Calculated properties

| crystal | symmetry | system | method | remark | result |
|---|---|---|---|---|---|
| amorphous HfO2 and amorphous SiO2 between TiN(001) electrodes with 1.7 more O per nm² | - | Ti atom (bonded to 5 N at 2.07 to 2.12 Å and 1 O at 2.08 Å; bonded to the added O; 2.2 Å into the electrode from the electrode's outer plane against the amorphous HfO2) at O on N's site (in the electrode's outer plane against the amorphous HfO2) in a stack | r2SCAN | one small model of the interface; the stack has a lower, rebuilt form | ground-state Bader charge of Ti 1.85 e |
| cubic TiN (titanium nitride) | Fm-3m | cleavage along a (100) plane decorated with B interstitials, 1 B per 4 primitive 2D cells (2.79 nm⁻²), neutral cell, cleavage plane between layers 2.12 Å apart, both faces expose Ti and N | r2SCAN+rVV10 on r2SCAN geometries | not checked against measurements | change in relaxed ideal work of fracture per B atom (energy at the new surface minus that in the bulk, negative if embrittling) -3.56 eV; relative change in relaxed work of separation with respect to the pure crystal -44.5 %; Griffith work of fracture after relaxation (both fracture surfaces together) 1.987 J/m^2 |
| gas-phase dissociative electron attachment e⁻ + S(NHMe)(NEtMe) → S(NHMe)⁻ + NEtMe | - | - | CCSD(T)//ωB97X-D3(BJ) | not checked against measurements | 0 K thermochemical threshold energy 1.01 eV |
| HfZrO4 (HZO) | Pc | N_i defect, net spin moment: 1 μB for charge 0, 0 μB for charge -1 | HISS + one-dimensional multiphonon theory with HSE06 coupling | one vibration describes it poorly; the host also self-traps holes; other routes probably dominate; depends on where the coupling is taken; such values missed their lab check badly, and real capture can be far faster | hole capture cross section by direct multiphonon emission at 300 K for the defect in charge state -1 9.5e-18 cm² |